Sc₂PBrCl₂ [P4/mmm] by LDA (remark: doubtful: it includes the strain energy of another functional's geometry) → energy of mixing ΔE_mix (reference states: Sc₂PBr₃ and Sc₂PCl₃, both in space group P4/mmm) 23.84 meV atom⁻¹